DFT results

GGA-PBEsol gives the band of the O-H stretch of weakly hydrogen-bonded OH bonded to Si (the lower in wavenumber of 2 such; one mode per cell) at the reacting site before the step O-H* + RuCp2 → O-Ru(C5H5)* + CpH on OH-terminated α-cristobalite SiO2(101) with 4.9 single Si-OH groups per nm² (1.6 nm² supercell) (remark: not checked against measurements; rough, from few k-points) a total in-plane IR intensity per cell (both components added) of 540 km/mol.